Computed values

r2SCAN meta-GGA gives trigonal K₂PtC₂ (#164) (+2% uniaxial strain along [11-20]) a strain energy per atom of 0.853 meV/atom and a σ_uniaxial (tensile > 0) of 0.576 GPa.
DFT (PBE) predicts that monoclinic PdNi₇Si₈ (#6) has a density of electronic states g(E) within roughly 0.4 eV on either side of the Fermi level of 0.301 states/eV per atom.
DFT (PBEsol) predicts that PbSn (R-3m) (started as CuPt type) has a formation energy per atom of 0.01 eV atom⁻¹.
DFT (PBE) gives tetragonal ScNbO₄ (#115) a lowest zone-centre optic mode frequency (negative when imaginary) of -147.5 cm-1.